formula & system & functional & remark & result \\
\hline
α-cristobalite SiO₂(101) surface with 4.9 single silanols/nm² & etch step (*O)3SiF + PF5(g) → (*O)2SiF2 + *OPF4 (PF5 breaking the Si-O back bond), 1.63 nm² cell & transition-state theory on r²SCAN+rVV10 & this method missed its lab check on barriers & log10 of the elementary-step rate per free surface site in s⁻¹ from the gas at p = 1 Torr and T = 25 °C -13.6; log10 of the elementary-step rate per free surface site in s⁻¹ from the gas at p = 1 Torr and T = 250 °C -7.9; log10 of the elementary-step rate per free surface site in s⁻¹ from the gas at p = 1 Torr and T = 600 °C -4.6; log10 k (k in s⁻¹, reaction from the adsorbed state, 25 °C) -7.5; log10 k (k in s⁻¹, reaction from the adsorbed state, 250 °C) 0.1; log10 k (k in s⁻¹, reaction from the adsorbed state, 600 °C) 4.1 \\
reaction Mo(Cp)* → Mo(cyclo[CCHCHCHCH])* + H* on Si-terminated tetragonal MoSi2(112) & - & rev-vdW-DF2 & this method missed its lab check & activation barrier relative to the adsorbed reactant 2.10 eV \\